Calculated properties

Q: What does r2SCAN give for Cd2HfSnO6 (space group R3)?
A: The mean electron effective mass is 0.29 m_e.

Task: estimate the mBJ result for ScAlO3 (space group R32).
Answer: mean electron effective mass 2.73 m_e

Task: estimate the HISS result for InAl3P2Sb2 (space group P3m1).
Answer: mean electron effective mass 0.23 m_e

Q: What does r2SCAN give for Ag2SiSe3 (space group P2_1/c)?
A: The mean electron effective mass is 0.17 m_e.

Q: What does HSE03 give for RbCs4AuP2 (space group R-3m)?
A: The mean electron effective mass is 0.25 m_e.

Q: What does LDA give for Cs2InGaSe4 (space group C2)?
A: The mean electron effective mass is 0.24 m_e.

Task: estimate the HSEsol result for CaAg2Se2 (space group P-3m1).
Answer: mean electron effective mass 0.14 m_e

Q: What does r2SCAN give for SrLaAgS3 (space group C2/m)?
A: The mean electron effective mass is 0.49 m_e.

Q: What does PBEsol give for hexagonal Li3P (space group P6_3/mmc)?
A: The mean electron effective mass is 0.29 m_e.

Task: estimate the PBEsol result for CaMgTe2 (space group R-3m).
Answer: mean electron effective mass 0.33 m_e

Q: What does r2SCAN give for SrHg3F8 (space group Pm-3m)?
A: The mean electron effective mass is 0.41 m_e.

Q: What does rVV10 give for In2Se5S (space group P1)?
A: The mean electron effective mass is 0.32 m_e.